Formula; Space group; Method; Electronic DOS in a window of about ±0.2 eV centered on the Fermi energy [states/eV per atom]
Rh3CuIn4; P4/mmm; rev-vdW-DF2; 0.418